First-principles data

When a H_i-Ge_Y pair in bixbyite yttrium oxide (charge +1, spin 1/2, on the Y site with 6 O at a mean 2.28 Å, about C1 symmetry, nucleus: Y with 6 O at 2.22 to 2.33 Å, 3.71 Å from the atom with the most spin) is calculated with DD-PBE0 on HSE06 geometries (remark: this charge is never the stable one; the isotropic part lacks core polarization), the isotropic part of the ⁸⁹Y hyperfine tensor is -7.42 MHz and the ⁸⁹Y uniaxial hyperfine constant (A∥ − a_iso)/2 is -0.74 MHz.